Compound  System  Functional  Remark  Result
vacuum-separated ZrO₂ (010) slab containing 8 cation planes and constructed from the non-centrosymmetric orthorhombic structure (space group Pca2_1)  polar axis c, with 2 H2O taken up on each face per 27 Å² cell  one-shot HSE06 on r²SCAN+rVV10 orbitals and geometries  not checked against measurements; sensitive to the arrangement of H; the k-mesh can miss a band edge  E_vac − E_VBM averaged over both surfaces 7.96 eV; electron affinity averaged over both surfaces 2.28 eV; calculated E_gap (counting any surface states) 5.7 eV
a free-standing (001) film of 6 cation layers cut from polar orthorhombic (Pca21) HfO2  polar axis c, with 2 HCl taken up on each face per 26 Å² cell, faces named by its polarization as cut  HSE06 on r²SCAN+rVV10 geometries  not checked against measurements; the film left that phase as it relaxed, and what it became depends on the search; sensitive to the arrangement of H; the k-mesh can miss a band edge  IE (positive polar face) 8.55 eV; IP (P⁻ surface) 8.56 eV; electron affinity (positive polarization face) 3.53 eV; electron affinity E_vac − E_C on the side with negative bound polarization charge 3.55 eV; calculated E_gap (counting any surface states) 5.0 eV
vacuum-separated Hf₀.₅Zr₀.₅O₂ (101) slab containing 12 cation planes and constructed from the non-centrosymmetric orthorhombic structure (space group Pca2_1)  polar axis c, Hf and Zr in alternate planes, 1×2 cell, with 1 × (O²⁻ added on the positive face and O²⁻ taken off on the negative face) per 74 Å² cell  one-shot HSE06 on r²SCAN+rVV10 orbitals and geometries  not checked against measurements; the k-mesh can miss a band edge  IE (positive polar face) 7.47 eV; IP (P⁻ surface) 6.52 eV; electron affinity (positive polarization face) 2.62 eV; electron affinity E_vac − E_C on the side with negative bound polarization charge 1.67 eV; calculated E_gap (counting any surface states) 4.8 eV
a free-standing (001) film of 6 cation layers cut from α-PbO2-type (Pbcn) TiO2  indexed on a 4.5 × 5.5 × 4.9 Å cell, bare  r²SCAN+rVV10  the same calculation in HSE06 missed its lab check; the k-mesh can miss a band edge  ionization energy from the bulk VBM averaged over both surfaces 7.44 eV
isolated slab of 6 cation layers cleaved from bulk rutile GeO₂ (P42/mnm) along the (101) plane  bare  r²SCAN+rVV10  not checked against measurements; the k-mesh can miss a band edge  E_vac − E_VBM averaged over both surfaces 7.75 eV; electron affinity averaged over both surfaces 5.53 eV; calculated E_gap (counting any surface states) 2.2 eV
a free-standing (001) film of 3 cation layers cut from β (C2/m) Ga2O3  indexed on a 12.2 × 3.0 × 5.8 Å cell, bare  HSE06 on r²SCAN+rVV10 geometries  not checked against measurements; it may have no barrier to the lower form; only metastable; the k-mesh can miss a band edge  ionisation energy on the higher-vacuum-level side 7.89 eV; ionisation energy on the lower-vacuum-level side 7.77 eV; electron affinity χ on the side with the higher vacuum level 5.40 eV; EA (lower-vacuum-level face) 5.28 eV; calculated E_gap (counting any surface states) 2.5 eV
free-standing (10-11) film of 4 cation layers cut from hexagonal (P-3m1) La2O3  indexed on a 3.9 × 3.9 × 6.1 Å cell, bare  one-shot HSE06 on r²SCAN+rVV10 orbitals and geometries  not checked against measurements; the k-mesh can miss a band edge  E_vac − E_VBM averaged over both surfaces 3.11 eV; electron affinity averaged over both surfaces 0.86 eV; calculated E_gap (counting any surface states) 2.2 eV
free-standing (100) film of 3 cation layers cut from body-centred tetragonal (P42/mnm) ZnO  indexed on a 5.5 × 5.5 × 3.3 Å cell, bare  HSE06 on r²SCAN+rVV10 geometries  not checked against measurements; the k-mesh can miss a band edge  E_vac − E_VBM averaged over both surfaces 6.54 eV; electron affinity averaged over both surfaces 3.73 eV; calculated E_gap (counting any surface states) 2.8 eV